First-principles data

With vdW-DF-cx, we obtain for SrAu2ZnGa (I-4m2) a computed band-gap energy of 0.0 eV.
Calculations on CdZn2Te3 (Cc) with DFT (PBEsol) yield a bulk elastic modulus of 47 GPa.
Calculations on NbTi2InB (P4/mmm) with AM05 yield an E_form of -0.3 eV/atom.
With DFT-LDA, we obtain for Hf2N2S (Immm) a computed band-gap energy of 1.9 eV.
With DFT (PBEsol), we obtain for Pd2Cu3In (P-62m) (on the lattice of Au2Cu3In) a phonon-limited in-plane resistivity ρab at room temperature of 8.802 micro-ohm cm, a c-axis resistivity due to electron-phonon scattering at room temperature of 8.801 micro-ohm cm, a dimensionless electron–phonon coupling λel-ph of 0.298 and an electronic MFP λe (T = 300 K) of 13.18 nm.
With r2SCAN meta-GGA, we obtain for Cs2Li2ThO4 (C2/m) a lowest q = 0 optical phonon frequency ν_opt (minus sign if imaginary) of 41.61 cm⁻¹, a mean electronic dielectric constant ε∞ of 3.539 and a long-wavelength refractive index n∞ averaged over polarisation directions of 1.881.
With DFT (PBEsol), we obtain for CdAs2 (I4122) (+1.6% uniaxial strain along [001]) an E_strain of 1.166 meV atom⁻¹ and an axial stress under uniaxial loading (tensile positive) of 0.953 GPa.
With HSEsol, we obtain for Sc9Hf2Zr (Immm) a D(E) averaged from about 0.4 eV below to about 0.4 eV above EF of 1.205 states/eV per atom.
With PBEsol+DMFT, we obtain for PdGe (P213) (at 15 GPa) a maximum long-time d-shell magnetic moment in the paramagnetic phase of 0.002 Bohr magnetons, a max. d-shell μ_inst of 0.757 Bohr magnetons and an effective mass enhancement of 1.014.
With HSE06 hybrid DFT, we obtain for Ir5Au (P4/mmm) a bulk elastic modulus of 323 GPa.
Calculations on Y3N2 (P-3m1) with r2SCAN meta-GGA yield a c-axis resistivity–mean free path product of 110.5 10⁻¹⁶ Ω m².
Calculations on Ge3C (R3m) with HSE06 hybrid DFT yield a D(E) averaged from about 0.2 eV below to about 0.2 eV above EF of 0.074 states/eV per atom.
Calculations on Ba2InO3F (P4/nmm) (biaxially strained by -2% in the (001) plane) with WC yield an E_strain of 7.426 meV atom⁻¹ and a half-trace of the in-plane stress tensor (compression negative) of -3.606 GPa.
With DFT (PBEsol), we obtain for KGaGe (P63/mmc) a C33 of 41.59 GPa, a C44 of 12.53 GPa, a Poisson's ratio (Voigt–Reuss–Hill average) of 0.204, an isotropic aggregate VP of 4.199 km s⁻¹, a transverse wave speed cT in a polycrystalline solid of 2.560 km s⁻¹ and a θD from the mean sound velocity of 279.1 K.
With HSE06 hybrid DFT, we obtain for Pt2B (P63/mmc) (biaxially strained by +0.75% in the (0001) plane) an average volume per atom of 13 Å^3/atom.
Calculations on B2 RhAl (Pm-3m) (-2% [110] uniaxial strain) with DFT (PBEsol) (remark: without LO-TO splitting) yield a highest phonon wavenumber at q = 0 (without LO–TO splitting) of 309 cm⁻¹.